Computed values

Calculations on Ni5La in P6/mmm, No. 191 (fixed PuNi5 cell) with r2SCAN meta-GGA yield a density of states within about 0.2 eV of the Fermi level of 0.666 states/eV per atom, a spin polarisation near the Fermi level of -55.76 % and a largest spin moment on one atom of 0.463 μB.
Calculations on Ta5Al in C2/m (at 6 GPa) with DFT-LDA yield a density of states within about 0.2 eV of the Fermi level of 0.818 states/eV per atom.
Calculations on CoFeTaTi in F-43m, No. 216 (-2% biaxial strain parallel to (001)) with DFT-LDA yield a density of states within about 0.2 eV of the Fermi level of 1.217 states/eV per atom, a mean Fermi velocity of 2.849 10⁵ m/s, a spin polarisation near the Fermi level of 0.35 % and a largest spin moment on one atom of 0.441 μB.
With DFT (PBEsol), we obtain for Au2CuGa in Fm-3m a density of states within about 0.2 eV of the Fermi level of 0.281 states/eV per atom and a mean Fermi velocity of 12.00 10⁵ m/s.
With DFT (PBEsol), we obtain for CdAu6 in R-3, No. 148 a density of states within about 0.2 eV of the Fermi level of 0.270 states/eV per atom.
With DFT-LDA, we obtain for Mn5VTa4 in P4/mmm, No. 123 (+2% biaxial strain in (001), no Poisson relaxation) a density of states within about 0.2 eV of the Fermi level of 0.357 states/eV per atom.
Calculations on USi2 in P6/mmm, No. 191 with PBEsol+SOC (remark: doubtful: the cell's symmetry or starting geometry may have kept it from a lower structure) yield a density of states within about 0.2 eV of the Fermi level of 1.331 states/eV per atom.
With DFT (PBEsol), we obtain for Mn4Co3Fe2 in C2/m, No. 12 (remark: doubtful) a density of states within about 0.2 eV of the Fermi level of 1.299 states/eV per atom, a spin polarisation near the Fermi level of 9.53 % and a largest spin moment on one atom of 1.095 μB.
Calculations on SnAuSr2 in Amm2, No. 38 with HSE06 hybrid DFT yield a density of states within about 0.2 eV of the Fermi level of 0.568 states/eV per atom, a mean Fermi velocity of 4.066 10⁵ m/s, a shear modulus (Hill average) of 16.73 GPa, a Young's modulus (Hill average) of 43.14 GPa, a Poisson's ratio (Hill average) of 0.289 and a longitudinal speed of sound in a polycrystal of 3.041 km/s.
With DFT-LDA, we obtain for Ti2MoC in Cmcm, No. 63 a density of states within about 0.2 eV of the Fermi level of 0.702 states/eV per atom.
Calculations on SrMg5 in P6/mmm with r2SCAN meta-GGA yield a density of states within about 0.2 eV of the Fermi level of 0.533 states/eV per atom.
With TASK, we obtain for beta-Cr2N in P-31m, No. 162 (pressure: 4 GPa) a density of states within about 0.2 eV of the Fermi level of 0.966 states/eV per atom.